According to PBEsol, Ti2WIn (space group P4/mmm, No. 123) (+3% uniaxial strain along [110]) has a density of states within about 0.2 eV of the Fermi level of 0.655 states/eV per atom, a mean Fermi velocity of 3.314 10⁵ m/s, an energy relative to the unstrained cell of 9.385 meV/atom and a uniaxial stress, positive in tension of 5.964 GPa.

At the SCAN level, CaLaS2 (space group R-3m) shows a density of states within about 0.2 eV of the Fermi level of 0.387 states/eV per atom and a mean Fermi velocity of 5.621 10⁵ m/s.

At the r2SCAN+SOC level, TaW3Mo4 (space group Pmmm) (remark: doubtful) shows a density of states within about 0.2 eV of the Fermi level of 0.459 states/eV per atom.

According to HSE06, AgLa2 (space group P4/mmm) has a density of states within about 0.2 eV of the Fermi level of 0.959 states/eV per atom, a shear modulus (Hill average) of 18.38 GPa, a Young's modulus (Hill average) of 46.87 GPa, an elastic constant C11 of 56.94 GPa, an elastic constant C12 of 25.49 GPa and an elastic constant C13 of 25.78 GPa.